Computed values

formula; case; method; remark; result
hydroxylated α-cristobalite SiO2(101) (single silanols, 4.9 OH/nm²); "band of the bend of OH bonded to Si (mixed with the motion of the slab's own bonds; Si-O stretch of OH bonded to Si; the lower in wavenumber of 2 such; 2 modes per cell) at the reacting site after the step O-HfCl3* + HCOOH → O-HfCl2(O2CH)* + HCl (earlier: HfCl4 binds at O-H and loses Cl as HCl), slab model with a cell area of 1.6 nm²"; r²SCAN+rVV10; "such values missed their lab check in r2SCAN+rVV10; the product may have lower forms; less sure, as it couples to atoms that were held"; "position of the band's lowest-lying mode in the harmonic approximation 860 cm-1; harmonic frequency ω of the band's highest-frequency mode 870 cm-1"
zircon-type HfSiO4; Mn_Hf center, defect charge -2, total spin 5/2, point symmetry close to D2d; PBEsol on HSE06 geometries; -; "combined contribution of all hafnium atoms to the net spin magnetisation 0.02 electrons; combined contribution of all manganese atoms to the net spin magnetisation 4.59 electrons; combined contribution of all oxygen atoms to the net spin magnetisation 0.37 electrons; combined contribution of all silicon atoms to the net spin magnetisation 0.03 electrons"